Computed values

compound	system	functional	remark	result
a free-standing (101) film of 3 cation layers cut from monoclinic (P21/c) ZrO2	bare	r²SCAN+rVV10	not checked against measurements; it may have no barrier to the lower form; only metastable	eff. coordination no., cation layer 1 from the surface, avg. of both faces 4.3; eff. coordination no., cation layer 2 from the surface, avg. of both faces 5.5
Pca2_1 HfO₂ (001) slab in vacuum (6 cation layers)	bulk polarization along c, both surfaces with 1 H₂O adsorbed apiece per 26 Å² cell, surface polarity assigned as cleaved	r²SCAN+rVV10	not checked against measurements; the film left that phase as it relaxed, and what it became depends on the search	effective coordination number (ECN) in cation layer 1, counting from the positively polarised face 6.0; effective coordination number (ECN) in cation layer 2, counting from the positively polarised face 6.7; effective coordination number (ECN) in cation layer 3, counting from the positively polarised face 6.8; effective coordination number (ECN) in cation layer 4, counting from the positively polarised face 6.8; effective coordination number (ECN) in cation layer 5, counting from the positively polarised face 6.7; effective coordination number (ECN) in cation layer 6, counting from the positively polarised face 6.0